r2SCAN+rVV10 predicts that Li2S(110) (Fm-3m) covered by MoO2(10-1) (P21/c) (remark: this method failed a lab check: work of separation) has a work of separation of 0.847 J/m².